First-principles data

HSE12 run on NiTa3 (Pm-3n) finished: density of states within about 0.4 eV of the Fermi energy = 0.693 states/eV per atom
HISS run on monoclinic Ga2S3 (Cc), Sb substituting for Ga (site 1 of 2), 1 in 24 finished: calculated largest gap near E_F = 2.953 eV, calculated highest occupied to lowest unoccupied eigenvalue gap = 2.953 eV; vs measured: undoped Ga2S3 (Cc): band gap 3.2 eV
r2SCAN run on Ta7Mo (Pmmm) finished: unit-cell parameter a = 3.284 Å, b lattice parameter = 4.650 Å, c-axis lattice parameter = 9.281 Å
HISS run on BiCaO3(010) surface (P2_1/c), 12.0 Å film finished: electron affinity = 3.0 eV